Compound & Space group & Case & Functional & Remark & Result \\
\hline
TiSi$_2$ & Fddd, No. 70 & bismuth replacing silicon (Bi$_\text{Si}$), element-rich limits at μ$_i$ = μ$_i$(pure element) or where a vacancy formation energy reaches zero, other compounds neglected & PBEsol on r2SCAN geometries & not checked against measurements & solution energy of Bi under Ti-rich conditions, relative to bulk Bi 1.39 eV; solution energy of Bi under Si-rich conditions, relative to bulk Bi 2.39 eV \\
GaN(10-10), with one F on each top Ga and one H on each top N, after adsorbing 4.1 HF per nm² & - & removal of one surface atom as NH3(g), 0.99 nm² cell & RPBE//r2SCAN+rVV10 & not checked against measurements; a rebuilt layer, which a real surface needn't reach; an upper bound & removal energy of the most easily removed site found, with surface species providing any ligands 2.41 eV \\
overall reaction TaF$_5$(g) + (13/4) SiH$_2$Cl$_2$(g) = TaSi$_2$(s) + (5/4) SiF$_4$(g) + (13/2) HCl(g) & - & - & RPBE//rev-vdW-DF2 & this method missed its lab check, putting depositions too far uphill & electronic reaction energy ΔE$_r$ 2.74 eV; free energy of reaction, ΔG$_r$, at 200 °C and a partial pressure of 1 bar for each gas 0.89 eV; free energy of reaction, ΔG$_r$, at 300 °C and a partial pressure of 1 bar for each gas 0.52 eV; free energy of reaction, ΔG$_r$, at 400 °C and a partial pressure of 1 bar for each gas 0.15 eV \\
Hf & P6$_3$/mmc, No. 194 & chlorine interstitial defect (Cl$_\text{i}$), HCl and H$_2$ partial pressures of 1 bar each, compound formation neglected & r²SCAN & not checked against measurements & base-10 logarithm of the solid solubility of chlorine at 100 °C in atoms per matrix atom -8.2; base-10 logarithm of the solid solubility of chlorine at 400 °C in atoms per matrix atom -6.9; base-10 logarithm of the solid solubility of chlorine at 800 °C in atoms per matrix atom -6.2 \\
Cu(dmap)2 adsorbed on Al-terminated θ-CuAl2(001) precovered with 5.5 C2H5 per nm² & - & 1.83 nm² cell, dmap: 1-dimethylamino-2-propoxide & rev-vdW-DF2 & the surface itself rearranges; the layer rearranges into a higher form than its reference, and a lower one may exist; an adsorbed state may be short-lived; it may split as it lands & shortest Cu-Al distance (adsorbate Cu, surface Al) 2.45 Å; shortest O-Al distance (adsorbate O, surface Al) 1.84 Å; longest intra-adsorbate C-C bond length 1.55 Å; adsorbate Cu–O bond length 2.18 Å; adsorbate C–O bond length 1.46 Å; max. C-N bond length (adsorbate) 1.48 Å \\
w-AlN & - & beryllium–zirconium complex (Be$_\text{Al}$–Zr$_\text{Al}$), charge +1, spin 1/2, about C1 symmetry, nucleus: N with 3 Al at 1.88 to 1.89 Å, with the most spin & HSE & - & integrated p spin density inside the atomic PAW sphere 0.491 electrons \\
a shorted capacitor of tetragonal (P4mm) BaTiO3 (001) between VN(001) electrodes & - & 16 cation planes thick, ending in TiO2 below and BaO above, rock-salt VN strained to fit the film, abrupt single-domain model & RPBE on r2SCAN+rVV10 geometries & not checked against measurements; carriers spilled into the film in r2SCAN+rVV10, so barriers and fields reflect a pinned band edge, not the interface; such voltages were far off in lab checks, mostly with the wrong sign & built-in voltage V$_{bi}$ (top minus bottom electron barrier, D = 0) -0.11 V \\
diamond-cubic Ge & Fd-3m, No. 227 & aluminum–sulfur complex (Al$_\text{Ge}$–S$_\text{Ge}$), at the experimental lattice parameters, charge state +1 & r²SCAN & such values missed their lab check; one k-point can split like atoms by about 0.3 eV & initial-state Ge 2p core-level binding energy shift relative to the pristine crystal, averaged over 3 atoms at 3.1 Å from the defect center (lower value of 2 inequivalent site types at that distance) -0.25 eV; average initial-state Ge 2p core-level shift (CLS, binding-energy scale) from pristine bulk for 3 atoms in the shell 3.1 Å from the defect center, higher in value of the shell's 2 environments 1.05 eV; initial-state Ge 2p ΔBE referenced to the defect-free host (1 atom, distance to defect center 4.2 Å, algebraic minimum over 2 nonequivalent sites at that distance) 0.09 eV; average initial-state Ge 2p core-level shift (CLS, binding-energy scale) from pristine bulk for 6 atoms in the shell 4.2 Å from the defect center, higher in value of the shell's 2 environments 0.29 eV; initial-state chemical shift of the Ge 2p binding energy with respect to the defect-free host, averaged over 3 atoms located 5.0 Å from the center of the defect 0.32 eV \\
O vacancy near the interface of SiO2 on Si3N4 (model 2) & - & site in the amorphous SiO$_2$ film, 5.4 Å off interface 1, CN = 2 (Si) & HSE & one site in one model; its rebonding leaves an atom further out short of a bond & net spin polarization N↑ − N↓ in charge state +2 0.00 Bohr magnetons; smallest Si-Si interatomic distance across the vacant site (charge state +2) 4.20 Å \\
cubic SrTiO$_3$ (Pm-3m) containing 1.0×10²¹ cm⁻³ substitutional Nb on Ti sites (6.25% site fraction) & - & neutral dopants in a periodic supercell, undoped r2SCAN lattice parameters, without SOC & r²SCAN & not checked against measurements; forms that distort the whole host were lower & change in energy with doping of the lowest level arising from valence band edge splitting -0.172 eV; spectral weight of the lowest VBM-derived level 10 %; valence band edge shift due to doping (second split component from the bottom) -0.059 eV; spectral weight w of the second-lowest-lying state split from the VB edge 90 % \\
the reaction SiH2I2* → SiHI2* + H* on Si-terminated tetragonal MoSi2(112) precovered with 4.0 N(CH3)2 per nm² & - & 1.24 nm² cell & rev-vdW-DF2 & - & d$_{TS}$(Si-H), breaking bond 1.64 Å; magnitude of the TS imaginary frequency with the slab atoms held fixed 4 cm^-1; q$_{Bader}$(ads) at the TS -0.47 e; zero-point energy contribution to the forward activation barrier -0.07 eV \\
the gas-phase ligand exchange WH2Cl3 + BH3 → WH3Cl2 + BH2Cl & - & - & ωB97X-D3(BJ) & a structure keeps a stray imaginary mode & entropy of reaction at 298 K and 1 bar 4.5 J/(mol K); zero-point vibrational energy contribution to the heat of reaction 2.5 kJ mol⁻¹ \\
Ga$_2$O$_3$ in the amorphous phase & - & Ga atom (with a share of the trapped electrons; neighbours O at 1.89, 2.02, 2.10 and 2.10 Å; nearest metal Ga at 2.54 Å; 1.51 Å from the defect) at an O vacancy holding one H (charge -1; as H on metal; the missing O was bonded to 3 Ga; nearest metals Ga at 1.4 Å, Ga at 1.5 Å, Ga at 2.6 Å, Ga at 2.8 Å and Ga at 3.4 Å) & LAK on r2SCAN geometries & such values missed their lab check; a learned potential made the glass; the structure isn't a minimum in HSE06; metals trap two of the electrons & ⁷¹Ga NMR quadrupolar coupling parameter C_Q -22.4 MHz; electric field gradient asymmetry parameter 0.40 \\
intermediate of the gas-phase abstraction Ti(N(CH3)2)2Cl2 + H → Ti(N(CH3)2)2Cl + HCl & - & doublet, with both the old and the new bonds, off the path & ωB97M-V//ωB97X-D3(BJ) & not checked against measurements & H$_{rel}$ (298 K, separated reactants as zero) -47.6 kJ mol⁻¹ \\
reaction Ru(cymene)(tmm)* → Ru(cyclo[C(C(CH3)2)CHCHC(CH3)CHCH])(tmm)* + H* on Ru(0001) precovered with 5.0 O per nm² & - & 1.59 nm² cell, cymene: p-cymene, tmm: trimethylenemethane & harmonic transition-state theory on optB88-vdW//rev-vdW-DF2 & the same calculation in rev-vdW-DF2 missed its lab check on clean surfaces' barriers; any barrier to entering the layer is left out; may be too fast, as any rise to the separated fragments isn't counted & log₁₀ of the reaction probability per gas-surface collision at 300 °C, without blocking by the layer 0.0 \\
IrO$_2$ & P4$_2$/mnm, No. 136 & osmium replacing oxygen (Os$_\text{O}$) & optB86b-vdW on r2SCAN geometries & not checked against measurements & solution energy of Os relative to bulk Os and O$_2$ 7.27 eV \\
the aqueous reaction H2O + Al(OH)2(NHAlCl2(H2O))(H2O) → Al(OH)2(NH2)(H2O) + AlCl2(OH)(H2O) & - & undissociated molecules at 1 mol/L in pure water, no explicit solvent & r2SCAN-D4/SMD//B3LYP-D4 & checked against only a few measurements & free energy of reaction ΔG$_r$ (T = 25 °C) -25.6 kJ mol⁻¹ \\
the gas-phase dissociative electron attachment e⁻ + SbH(NEtMe)2 → SbH(NEtMe)⁻ + NEtMe & - & - & PBE0-D3(BJ)//ωB97X-D3(BJ) & not checked against measurements & thermochemical threshold at 0 K 0.92 eV \\
the reaction CHCHCCHC* → CHCCHC* + CH* on Si-terminated HfSi(210) (axes b < c < a) & - & - & r2SCAN+rVV10//rev-vdW-DF2 & not checked against measurements & surface reaction energy ΔE, each adsorbate in its own cell 0.69 eV \\
an O vacancy with added 2 H near the interface of SiO2 on Si0.5Ge0.5(001) strained to Si & - & 0.3 Å into the Si0.5Ge0.5 from interface 1 & TASK & one site in one model; shallow levels aren't counted & stable charge state across the Si$_{0.5}$Ge$_{0.5}$ band gap 0.00 e \\
zinc-blende GaAs & F-43m & Sn on Ga's site next to a vacancy of Ga, charge -1, spin 1/2, about C1 symmetry, nucleus: As with 4 Ga at 2.45 to 2.48 Å, 4.07 Å from the atom with the most spin, the higher in isotropic coupling's size of 2 such & r2SCAN on HSE06 geometries & probably depends on the cell's size; sensitive to the k-mesh & C$_Q$(⁷⁵As) 11.1 MHz; Voronoi spin population of the atom 0.047 electrons \\
unsupported 8-cation-layer Hf$_{0.5}$Zr$_{0.5}$O$_2$ (011) slab cleaved from the monoclinic P21/c phase & - & layered Hf/Zr ordering, 3 adsorbed NH$_3$ per face, 38 Å² surface cell & r2SCAN on r2SCAN+rVV10 geometries & not checked against measurements & specific surface energy (mean of both faces, relative to the crystal and free NH3 at 0 K) 0.33 J/m^2; energy above the monoclinic bulk (space group P21/c), with NH$_3$ referenced to the free molecule at 0 K 95.9 meV per cation; ΔE per adsorbed NH$_3$ with respect to the clean film (negative when adsorption is favored) -1.047 eV \\
pristine wurtzite ZnO(10-10) & - & C atom (in C4H10AlO; bonded to H, O and 2 C) of the adsorbed product of the step AlMe2(OiPr) → AlMe(OiPr)* + Me*, adsorbed at an areal density of 0.75/nm² & r2SCAN on r2SCAN+rVV10 geometries & the product may have lower forms & ground-state q$_{Bader}$(C) 0.47 e; final-state partial charge on C from Bader analysis, including the charge of the core hole -0.59 e; adsorbate Bader electron gain in the core-hole state (overstates charge transfer) 0.16 \\
hydroxyl-terminated monoclinic HfO$_2$ (-111) (terminal OH: 2.3 nm⁻², bridging OH: 2.3 nm⁻², H$_2$O: 2.3 nm⁻²) & - & surface Hf atom (bonded to 6 O, and to N of the adsorbate; 1.9 Å below the adsorbate-free surface's top heavy atom) beside reacted Hf(NEtMe)4 (turned into C12H33HfN4 (with H from the slab, on Hf and O)), adsorbed at an areal density of 0.76/nm² & PBEsol ΔSCF on r2SCAN+rVV10 geometries & its lab check passed, but had no case like this; other products may be lower; less sure for a transition metal in a compound & Hf 4f7/2 BE shift from the substrate signal 0.05 eV \\
lone H ad-atom directly on TiC(100), with no layer in between & - & - & r2SCAN+rVV10 & - & distance to the closest C atom at the energetically most favorable site 1.12 Å; Δz from the clean surface's topmost atom, at the most stable binding site 1.18 Å; atoms-in-molecules (AIM) charge at the lowest-energy site 0.00 e; absolute Hirshfeld spin moment of the adatom at its most stable site 0.00 Bohr magnetons \\
P-4m2 Si$_3$Ge with 1.9×10²⁰ In atoms/cm³ occupying 0.521% of the Si positions & - & ordered alloy, neutral dopants (periodic supercell), site neighbored by 2 Si and 2 Ge, pristine r2SCAN lattice, site symmetry mm2, spin-orbit coupling excluded & TASK on r2SCAN geometries & not checked against measurements; another form is close in energy, and other methods may prefer it; the Fermi level is uncertain & height of the valence-band maximum (VBM) above the Fermi energy 0.103 eV; depth of the Fermi level below the CBM 0.796 eV \\
oxidative attack of aqueous H$_2$O$_2$, accompanied by the H$_3$O⁺ ion, on the Ge–Si bond of the GeH$_2$(SiH$_3$)-SiH$_3$ cluster representing SiGe & - & 3 more explicit waters, c(etchant) = 1 mol/L, etchant preassembled, oxidation in one step & ωB97M-V/SMD//B3LYP-D4 & this method missed its lab check & transition-state Gibbs free energy relative to separated reactants, Ge-O and Si-O formation, Ge-Si and O-O cleavage and 2 H transfers at 25 °C 130.5 kJ mol⁻¹ \\
near-interfacial As vacancy in the Al$_2$O$_3$/GaAs(001) heterostructure (Ga-terminated substrate) & - & distance into GaAs from interface 1: 1.7 Å (upper cation-terminated (001) face of GaAs, Al$_2$O$_3$ overlayer) & r²SCAN & one site in one model; one charge is only metastable; includes a wider rearrangement of the stack; the same calculation in HSE06 missed its lab check & trap energy E$_T$ − E$_V$ for the +3/+1 transition, with respect to the GaAs valence band -0.24 eV; trap energy E$_T$ − E$_V$ for the +2/+1 transition, with respect to the GaAs valence band -0.82 eV \\
an O vacancy with added 2 F near the interface of amorphous ZrO2 on amorphous SiO2 & - & 1.2 Å into the amorphous ZrO2 from interface 1 & HISS & one site in one model; shallow levels aren't counted & lowest-formation-energy charge state across the whole amorphous ZrO$_2$ band gap 0.00 e \\
non-crystalline Ga-Zn oxide of metal composition Ga:Zn = 5:1 & - & O atom (bonded to 2 Ga and 1 Zn; 3.11 Å from the defect) at interstitial H (charge +1; as a hydroxyl; nearest metals Ga at 2.3 Å, Ga at 2.4 Å, Ga at 2.7 Å, Ga at 2.9 Å and Ga at 3.1 Å) & HSE06 on r2SCAN geometries & such values missed their lab check; a learned potential made the glass & electric quadrupole coupling constant C_Q of the O-17 nucleus 6.05 MHz \\
amorphous SiO2 with 4.1 F per nm² & - & C atom (bonded to H and 2 C; one of 3 alike) of intact adsorbed pyridine, coverage 0.69 per nm² & PBEsol ΔSCF on r2SCAN+rVV10 geometries & not checked against measurements; one small patch, and a learned potential made the glass; the surface is metastable, as it has a lower form & C 1s core-level shift relative to C bonded to H and 2 C in gas-phase pyridine, averaged over 3 such atoms 0.77 eV \\
VC & Fm-3m, No. 225 & brittle cleavage parallel to the (100) crystallographic plane & r²SCAN & this method missed its lab check; leaves out plastic flow and lattice trapping & minimum Griffith mode-I fracture toughness over crack-front directions 1.25 MPa m^0.5; mode I critical stress intensity factor from the Griffith criterion, maximized over crack-front directions 1.26 MPa m^0.5 \\